Computed values

O3 adsorbed on bare Ru(10-10), coverage 1.09 per nm², intact by r2SCAN+rVV10 (remark: at best metastable, as a reacted form is lower in r2SCAN+rVV10) -> surface deformation energy 0.20 eV, ΔE_def of the adsorbate 0.90 eV, interaction energy of the strained adsorbate and surface in the distortion/interaction analysis -5.30 eV, nonlocal dispersion contribution to the adsorption energy -0.21 eV, ΔZPE_ads 0.00 eV, highest adsorbate harmonic frequency 824 cm^-1
HNMe2 adsorbed on β-Si3N4(0001) with 6.0 Si-H and 6.0 NH per nm², coverage 0.67 per nm², intact by r2SCAN+rVV10 -> surface deformation energy 0.02 eV, ΔE_def of the adsorbate 0.00 eV, interaction energy of the strained adsorbate and surface in the distortion/interaction analysis -0.52 eV, nonlocal dispersion contribution to the adsorption energy -0.21 eV
ZrCp(NMe2)3 adsorbed on Si(100)-(2×1), with one F on each dimer atom, coverage 0.85 per nm², intact by r2SCAN+rVV10 (remark: at best metastable, as a reacted form is lower in r2SCAN+rVV10) -> surface deformation energy 2.31 eV, ΔE_def of the adsorbate 1.36 eV, interaction energy of the strained adsorbate and surface in the distortion/interaction analysis -5.15 eV, nonlocal dispersion contribution to the adsorption energy -0.84 eV
TaCl5 on the aminated (001) surface of monoclinic HfO2, carrying 3.8 bridging NH2 and 3.8 bridging OH groups per nm², coverage 0.95 per nm², intact by r2SCAN+rVV10 (remark: partly dissociated, with a bond stretched by over 18%; the surface is metastable, as it has a lower form) -> surface deformation energy 2.40 eV, ΔE_def of the adsorbate 3.79 eV, interaction energy of the strained adsorbate and surface in the distortion/interaction analysis -8.16 eV, nonlocal dispersion contribution to the adsorption energy -0.74 eV, ΔZPE_ads 0.03 eV, highest adsorbate harmonic frequency 414 cm^-1